First-principles data

Compound	Symmetry	Case	Functional	Remark	Result
Cs<sub>4</sub>HBr<sub>3</sub>	Cmmm	H<sub>i</sub>[0] center, 32 atoms/cell	r2SCAN+D3(BJ)-ATM	-	total spin moment per cell 1 μB; largest on-site spin moment 0.025 μB
SrSiO3	Pm-3m	Rh substituting for Sr, 1 in 8	vdW-DF2	-	total spin moment per cell 3 μB; largest on-site spin moment 2.284 μB
cubic indium nitride	-	Ni<sub>In</sub> center, doped with 12.5% nickel	r2SCAN+SOC	-	total spin moment per cell 2.994 μB; largest on-site spin moment 1.776 μB; largest orbital moment magnitude on any atom 0.098 μB
Nb<sub>2</sub>Mn<sub>3</sub>Ge	R-3m	Ge<sub>Nb</sub>[0] center, 24 atoms/cell	LDA	doubtful	total spin moment per cell 11.43 μB
Ba<sub>2</sub>LaTaO<sub>6</sub>	C2/m	Cs<sub>Ba</sub> center, substituted fraction x = 1/8	r2SCAN+rVV10	-	total spin moment per cell 0.991 μB; largest on-site spin moment 0.063 μB
MnVP<sub>2</sub>O<sub>8</sub>F<sub>2</sub>	P-1	v<sub>O</sub>[0] center (site 1 of 4), 28 atoms/cell	r²SCAN	-	total spin moment per cell 10 μB; largest on-site spin moment 3.419 μB
chalcopyrite copper gallium diselenide	-	Pt<sub>Cu</sub> center, doped with 10% platinum	GGA-PBEsol	doubtful	total spin moment per cell 0.182 μB; largest on-site spin moment 0.058 μB
potassium hydrogen sulfide (KHS)	Pmc2<sub>1</sub>	P<sub>S</sub> center (site 2 of 2), substituted fraction x = 1/8	LDA	-	total spin moment per cell 1 μB